DFT results

Q: What does r²SCAN give for a complex of phosphorus on the sulfur site and nitrogen on the sulfur site in 2H-molybdenum disulphide in No. 194 (2H stacking, experimental cell dimensions, defect charge 0, trigonal C3v configuration) (remark: the structure may be metastable in r2SCAN)?
A: The mean N–Mo distance (defect N to 3 Mo neighbours) is 2.004 Å, the bond length r(P–N) in the defect centre is 2.003 Å and the net μ_spin is 0 Bohr magnetons.